{"formula": "BaFe2Se4", "sg": "I4/m", "case": "(100) surface, 3.8 Å film", "xc": "GGA-PBEsol", "mean density of states in a window of roughly ±0.2 eV centred on EF [states/eV per atom]": 0.521, "electron spin polarization in an energy window around EF [%]": 30.13, "largest on-site spin moment [μ_B]": 2.200}
{"formula": "ZrV2MgO6", "sg": "R3, rhombohedral", "case": "Sn substituting for vanadium (site 1 of 2), site fraction 1/8", "xc": "HISS", "calculated ε(lowest unoccupied) − ε(highest occupied) [eV]": 2.602, "net spin magnetic moment per cell [μ_B]": 15, "largest on-site spin moment [μ_B]": 2.347}
{"formula": "CuI2Cl", "sg": "P2_1/m, monoclinic", "xc": "GGA-PBEsol", "remark": "doubtful", "conduction-band effective mass [m_e]": 1.90}
{"formula": "AlWC2", "sg": "P3m1, trigonal", "case": "Si substituting for C (next to 1 Al and 3 W), site fraction 1/18", "xc": "BLYP", "mean density of states in a window of roughly ±0.4 eV centred on EF [states/eV per atom]": 0.337}